CoSi$_2$ in Fm$\bar{3}$m, no. 225, vacancy-mediated Sc diffusion, from substitutional Sc on the Co sublattice plus an Co vacancy, the most stable pair having Sc on an Si site by RPBE on r²SCAN geometries (remark: the same calculation in r2SCAN missed its lab check) => activation energy of diffusion at a fixed vacancy concentration 0.61 eV
the reaction Mo(cyclo[CCHCHCHCH])* → Mo* + cyclo[CCHCHCHCH]* on Si-terminated Mo5Si3(110) by harmonic transition-state theory on rev-vdW-DF2 (remark: this method missed its lab check on barriers; a much lower path may exist; DFT didn't follow the whole path) => log10 of the forward rate coefficient in s⁻¹ at 200 °C -15.1, log10 of the forward rate coefficient in s⁻¹ at 300 °C -10.2, log10 of the forward rate coefficient in s⁻¹ at 400 °C -6.8, log10 of the backward rate constant in site⁻¹ s⁻¹ at 300 °C and unit coverages 4.3
AlI adsorbate on Al-terminated θ-phase CuAl$_2$(001) carrying 15.7 preadsorbed Al per nm², in-plane cell area 1.46 nm² by rev-vdW-DF2 (remark: the surface itself rearranges) => shortest Al_ads–Al_surf distance 2.67 Å, aluminum–iodine bond length in the adsorbate 2.58 Å
amorphous In-Zn mixed oxide with a molar In-to-Zn ratio of 2:1, O atom (of a hydroxyl; neighbours Zn at 2.03 Å (which has 4 O), In at 2.17 Å (6 O), In at 2.40 Å (6 O); H at 1.000 Å; 1.0 Å from the defect) at two interstitial H from a split H2 (charge 0; as one H on metal and a hydroxyl; the metals nearest to either H are Zn at 1.6 Å, Zn at 2.4 Å, In at 2.5 Å, Zn at 2.6 Å and In at 2.7 Å) by LAK on r²SCAN geometries (remark: such values missed their lab check; a learned potential made the glass) => ¹⁷O NMR quadrupolar coupling parameter C_Q -4.42 MHz, η (EFG) 0.64
bare α-Al$_2$O$_3$ (0001) substrate, B atom (bonded to 3 H, and to O of the surface) of intact adsorbed BH3, adsorption density 0.73 nm⁻² by HSE06 ΔSCF on r²SCAN+rVV10 geometries (remark: not checked against measurements) => ΔE$_B$(B 1s) relative to B bound to 3 H in BH$_3$(g) -3.10 eV
(CH3)2NNH2* on tmm-precovered Ru(0001) (2.9 tmm/nm²), 1.02 nm² cell, tmm: trimethylenemethane by rev-vdW-DF2 => q$_{Bader}$(ads) 0.12 e, work function change upon adsorption, ΔΦ -0.76 eV, harmonic ν$_{max}$ of the adsorbate 3382 cm⁻¹
gaseous CoHBr(CO)2(NO) by ωB97M-V//ωB97X-D3(BJ) (remark: spin-contaminated) => singlet–triplet gap (E$_T$ − E$_S$) 30.3 kJ mol⁻¹
short-circuited W(110)/Pca2_1-ZrO$_2$(001)/W(110) heterostructure, 8 cation planes thick, bcc W strained to fit the film, abrupt single-domain model, polarization counted from cubic fluorite, with 1/2 O removed and 1/2 F added for each outermost cation at its top interface, polarized away from the top interface by PBEsol on r²SCAN+rVV10 geometries (remark: not checked against measurements; includes any change in the interface's reconstruction) => energy change from the stoichiometric interface (relative to O2 and F2 at 0 K, uncorrected) 0.47 eV per O replaced
bare Si0.5Ge0.5(100), with buckled dimers (p(2×2)), C atom (in C9H17HfN2; bonded to 3 H and N; one of 4 alike) of reacted HfCp(NMe2)3 (split into C9H17HfN2 (on Ge) and C2H6N (on Si)), coverage 0.82 per nm² by PBEsol ΔSCF on r²SCAN+rVV10 geometries (remark: not checked against measurements; one random arrangement of the alloy; other products may be lower) => shift in C 1s core-electron binding energy (CEBE) from C coordinated to 3 H and one N in an isolated HfCp(NMe2)3 molecule 0.30 eV
one antimony atom incorporated substitutionally on the titanium sublattice 4.5 Å beneath the C49-TiSi$_2$(021) surface terminated by silicon, axes labelled so that a < c < b by rev-vdW-DF2 (remark: this method missed its lab check on pure metals; the real surface would probably be partly covered by its own adatoms; metastable, as a structure with a displaced host atom lies over 1 eV lower) => substitutional impurity formation energy (μ_Sb set by gaseous SbH$_3$ minus 3/2 H$_2$, μ_Ti by bulk solid Ti) 4.07 eV
Si on Ga's site with added H near the interface of Al2O3 on GaN(0001), 3.5 Å into the GaN from interface 1, the Ga face, (0001), of GaN against Al2O3 by HSE06 hybrid DFT (remark: one site in one model; the passivant doesn't stay bonded at the defect; not checked against measurements) => detachment energy of hydrogen as a free atom, with the charge state staying at +1 -0.58 eV
Al$_3$Ti in I4/mmm, no. 139, substrate-free layer, 1.83 nm thick, parallel to the (112) plane, D0₂₂ (tI8) phase, 8-atomic-layer film, temperature 300 K, current flowing along [11$\bar{1}$] by RPBE on rescaled r²SCAN geometries (remark: not checked against measurements; functionals differ widely on its moments) => ballistic conductance divided by width (G$_b$/W) 8.61 G₀/nm, ballistic conductance per unit cross-sectional area 0.360 ×10¹⁵ S/m², Sharvin conductance per unit area relative to the bulk value 0.716, conductivity ratio σ/σ$_{bulk}$ assuming equal, constant relaxation times 0.441